Calculated properties

compound & case & method & remark & effective correlation energy U (charge +1) [eV] \\
\hline
Si on C's site near the interface of nitrided SiO2 on the polar faces of 4H-SiC & 0.4 Å into the 4H-SiC from interface 2, the C face, (000-1), of 4H-SiC against nitrided SiO2, at a site bonded to 1 O + 3 Si & TASK & one site in one model; includes a wider rearrangement of the stack; not converged with the cell's size; the same calculation in HSE06 missed its lab check & 0.52 \\